Calculated properties

Formula & System & Theory & Remark & O 1s core-level binding energy (CLBE, from the surface's pre-adsorption vacuum level, aligned to one measured peak) [eV] & O 1s core-level shift with respect to the substrate line [eV] \\
\hline
bare α-Al$_{2}$O$_{3}$ (0001) substrate & surface O atom (bonded to 5 Al; 2.2 Å below the adsorbate-free surface's top heavy atom; one of 3 alike) beside the adsorbed product of the step SiMe3(NMe2) → SiMe3* + NMe2*, adsorbed at a surface density of 0.73 × 10¹⁴ per cm² & HSE06 ΔSCF on r2SCAN+rVV10 geometries & its lab check passed, but had no case like this; the product may have lower forms & 535.69 & 0.45 \\